{"compound": "near-interfacial V_Si center in a HfSiO4-on-Si(001) stack", "system": "1.8 Å into the Si from interface 1, the upper (001) face of Si against HfSiO4, at a site bonded to 4 Si", "method": "TASK", "remark": "one site in one model; the defect moves or rebonds away from this site; includes a wider rearrangement of the stack; not converged with the cell's size; the same calculation in HSE06 missed its lab check", "transition level above valence band of Si (0/-2) [eV]": 0.39}